DFT results

When Ti4Ag (I4/mmm) (no spin) is calculated with r2SCAN, the ΔE_f is 0.02 eV atom⁻¹.
We ran HSE06 on rhombohedral ordered Na0.5Li0.5BF4 (R32) and found that its ΔE_f is -3.06 eV atom⁻¹.